DFT results

At the PBEsol level, Rh2CoPtAl4 (R-3m) shows a second-order elastic constant C$_{12}$ of 152.7 GPa, a second-order elastic constant C$_{13}$ of 126.1 GPa, a second-order elastic constant C$_{33}$ of 353.5 GPa, a second-order elastic constant C$_{44}$ of 48.90 GPa, a polycrystalline Poisson's ratio ν (Hill average) of 0.371 and a longitudinal sound velocity v$_{l}$ (polycrystalline) of 5.533 km s⁻¹.